First-principles data

## Pt₂BiN₃ (platinum bismuth nitride) (P2₁)
PET-MAD-S 1.6 (machine-learned potential) results
bulk modulus B_0: 93 GPa

## TaPtCoZn (F-43m)
PET-OMat-S (machine-learned potential) results
remark: not the ground state
bulk modulus B_0: 199 GPa

## BaPbAs (barium lead arsenide) (P2₁/m)
PET-MAD-S 1.6 (machine-learned potential) results
bulk modulus B_0: 32 GPa

## Sc₅Co₄In intermetallic (P4/mmm)
r2SCAN results
bulk modulus B_0: 92 GPa

## Sr₂IrPt₃In₄ intermetallic (P4̄m2)
PET-OMAD-S (machine-learned potential) results
bulk modulus B_0: 90 GPa

## TiIr2 (Pnma)
PET-MAD-S 1.6 (machine-learned potential) results
bulk modulus B_0: 245 GPa

## Hf₂CrNi intermetallic (P4/mmm), same cell size and shape as Hf₂CrPt
SevenNet-0 (machine-learned potential) results
remark: doubtful: it relaxed to a cell whose proportions differ from the given one's by over 8%
bulk modulus B_0: 119 GPa

## Co₂Pt₅Ni₃ intermetallic (C2/m)
EAM (force field) results
bulk modulus B_0: 222 GPa

## Ba₇Al₃O₂ (barium aluminum oxide) (Cmmm)
SevenNet-l3i5 (machine-learned potential) results
bulk modulus B_0: 26 GPa

## Ga7AlTe8 (P3m1), on the lattice of Ga7AlSe8
r2SCAN+D3(BJ) results
bulk modulus B_0: 76 GPa

## V₅Se₄ (vanadium selenide) (I4/m)
r2SCAN results
bulk modulus B_0: 111 GPa

## Ni₂AuCuSn₄ intermetallic (P312)
PET-OMat-S (machine-learned potential) results
bulk modulus B_0: 94 GPa